Computed values

A surface Ru atom (bonded to 9 Ru, and to C of the adsorbate; level with the adsorbate-free surface's top heavy atom; one of 3 alike) beside intact adsorbed aniline on clean Ru(0001) surface (coverage 0.99 per nm²) was studied in RPBE ΔSCF on r2SCAN+rVV10 geometries (remark: its lab check passed, but had no case like this), where its BE(Ru 3d5/2) relative to the Fermi edge with single-line experimental calibration equals 279.75 eV and its Ru 3d5/2 core-level shift with respect to the substrate line equals -0.24 eV.